DFT results

CrAu12Ag3 in P4/mmm by mBEEF -> average DOS within approximately ±0.4 eV of the Fermi level 0.321 states/eV per atom, spin polarisation in the vicinity of the Fermi level 6.34 %, largest local magnetic moment (spin contribution) 3.925 μB
GaNiPdMn in I-4m2, (100)-oriented surface, 5.7 Å slab by HSE06 -> vacuum work function 4.21 eV
CaSrSb in I4/mmm by PBEsol -> heat of formation -0.96 eV/atom
Pd4Ti in I4/m by PET-MAD-S 1.6 (machine-learned potential) (remark: without LO-TO splitting) -> highest-frequency Γ mode without LO–TO splitting 197 1/cm
AlY3O6 in R-3, neutral Al vacancy (VAl) (site 1 of 2), 40-atom simulation cell, with respect to the elemental phases by LDA (remark: doubtful: it includes the strain energy of another functional's geometry) -> energy of formation 13.06 eV
CuBa2O3 in Immm by r2SCAN-L (remark: doubtful: it includes the strain energy of another functional's geometry) -> heat of formation -2.17 eV/atom
AlWNb2C2 in P3m1, neutral Nb vacancy (VNb) (site 4 of 4), 48-atom simulation cell, with respect to the elemental phases by PET-OMat-S (machine-learned potential) -> energy of formation 4.03 eV
AgCsTeS3 in P21/c by MACE-MPA-0 (machine-learned potential) -> average volume per atom 31.9 A^3/atom